Within PET-OMat-S (machine-learned potential), V2WO8 in #1 (ordered, space group P1, 30% unlike pairs) is found to have an energy per atom referenced to the Cm-ordered phase with 20% unlike pairs of 34.94 meV per atom.